Calculated properties

DFT-LDA run on TaNbS4 (space group P-3m1, No. 164), 4:4 superlattice (remark: doubtful: it includes the strain energy of another functional's geometry) finished: formation energy from the elements = -1.20 eV/atom
DFT (PBEsol) run on Au3InSb2 (space group I4/mmm, No. 139) finished: formation energy from the elements = -0.09 eV/atom
RPA@PBEsol run on NbCo2 (space group Fd-3m, No. 227) (remark: doubtful: it includes the strain energy of another functional's geometry) finished: formation energy from the elements = -0.09 eV/atom; vs experiment: formation enthalpy = -13.7 kcal/mol, or -0.198 eV/atom (298 K)
HSE06 hybrid DFT run on HfTiN (space group P2/m, No. 10) finished: formation energy from the elements = -1.33 eV/atom
MACE-MPA-0 (machine-learned potential) run on Gd2BiO2 (space group I4/mmm) finished: formation energy from the elements = -2.75 eV/atom
HSE06 hybrid DFT run on Ag2SiTeSe2 (space group Cmc21) finished: formation energy from the elements = -0.30 eV/atom
HSE06 hybrid DFT run on Co2NiCuAl2In2 (space group Pm), 2 + 2 superlattice (remark: doubtful) finished: formation energy from the elements = -0.23 eV/atom
DFT (PBEsol) run on V2FeRu (space group Pmma), 2 + 2 superlattice finished: formation energy from the elements = -0.20 eV/atom
DFT (PBEsol) run on Sr3CaCuAgSb2 (space group Pmm2), 1 + 1 superlattice finished: formation energy from the elements = -0.61 eV/atom
r2SCAN meta-GGA run on In4HgSeTeS (space group P2/m, No. 10), 3:3 superlattice finished: formation energy from the elements = -0.37 eV/atom
optB88-vdW run on AgIn2 (space group P63/mmc) finished: formation energy from the elements = 0.03 eV/atom
r2SCAN meta-GGA run on Hf2CoIrNi2Si6 (space group R3m, No. 160), 1:1 superlattice finished: formation energy from the elements = -0.55 eV/atom
OFR2 run on Cu3Ag3Al2 (space group P21/m, No. 11), 2:2 superlattice (remark: doubtful: it includes the strain energy of another functional's geometry) finished: formation energy from the elements = -0.06 eV/atom
r2SCAN meta-GGA run on NbB2 (space group R-3m) finished: formation energy from the elements = -0.69 eV/atom; vs experiment: NbB2 (P6/mmm): formation enthalpy = -59 kcal/mol (298 K)
PET-OMAD-S (machine-learned potential) run on Hf2C (space group Fd-3m, No. 227) finished: formation energy from the elements = -0.71 eV/atom
optB88-vdW run on CaCuAuSn2 (space group P2/m, No. 10), 1:1 superlattice (remark: doubtful: it includes the strain energy of another functional's geometry) finished: formation energy from the elements = -0.33 eV/atom
WC run on Pb3SnSe2S2 (space group Pmm2, No. 25), 2:2 superlattice finished: formation energy from the elements = -0.59 eV/atom
SevenNet-l3i5 (machine-learned potential) run on MgPd3Cu2 (space group P-3m1, No. 164) finished: formation energy from the elements = -0.38 eV/atom
PET-OMAD-S+D3(BJ) (machine-learned potential) run on KBaSb (space group P63/mmc, No. 194) finished: formation energy from the elements = -0.87 eV/atom
SevenNet-l3i5 (machine-learned potential) run on FeRuAlP (space group Pmm2, No. 25), 1:1 superlattice finished: formation energy from the elements = -0.39 eV/atom
rVV10 run on NiPtO4 (space group P-3m1), 4 + 4 superlattice finished: formation energy from the elements = -0.65 eV/atom
MACE-MPA-0 (machine-learned potential) run on Ga2PSb (space group C2/m, No. 12) finished: formation energy from the elements = -0.02 eV/atom
LAK run on OsN2 (space group Pnnm) (remark: doubtful: it includes the strain energy of another functional's geometry) finished: formation energy from the elements = 0.50 eV/atom
r2SCAN meta-GGA run on Ir2Sn2SeS (space group P-1, No. 2), 4:4 superlattice finished: formation energy from the elements = -0.49 eV/atom
r2SCAN meta-GGA run on CaRu2SiGe (space group I4mm, No. 107) finished: formation energy from the elements = -0.68 eV/atom
BEEF-vdW run on Li2Nb2FeRuPb2 (space group P-4m2), 2 + 2 superlattice (remark: doubtful: it includes the strain energy of another functional's geometry) finished: formation energy from the elements = 0.06 eV/atom
HSE06 hybrid DFT run on CsNaZn2AsP (space group Pm, No. 6), 2:2 superlattice finished: formation energy from the elements = -0.46 eV/atom
PET-OMat-S (machine-learned potential) run on RbKCu2C4 (space group Pmmm, No. 47), 2:2 superlattice finished: formation energy from the elements = 0.21 eV/atom
WC run on AgSb (space group Pmma, No. 51) (remark: doubtful: it includes the strain energy of another functional's geometry) finished: formation energy from the elements = 0.08 eV/atom
DFT (PBEsol) run on Co2PtGa3 (space group P4/mmm, No. 123) finished: formation energy from the elements = -0.39 eV/atom
WC run on Ba4GeP (space group P4/mmm, No. 123) (remark: doubtful: it includes the strain energy of another functional's geometry) finished: formation energy from the elements = -0.66 eV/atom
r2SCAN meta-GGA run on EuCaMgPAs (space group Cmc21, No. 36) (remark: doubtful: it includes the strain energy of another functional's geometry) finished: formation energy from the elements = -1.27 eV/atom